[HSE06 ΔSCF on r2SCAN+rVV10 geometries] amorphous InGaZnO4 with 6.9 OH per nm², surface In atom (bonded to 4 O, and to C of the adsorbate; 1.4 Å below the adsorbate-free surface's top heavy atom) beside reacted CO (turned into CHO2 (with OH from the slab, on In and Zn)), coverage 0.86 per nm² (remark: its lab check passed, but had no case like this; one small patch, and a learned potential made the glass; the surface is metastable, as it has a lower form; other products may be lower): In 3d5/2 relative binding energy (substrate line set to zero) = 0.68 eV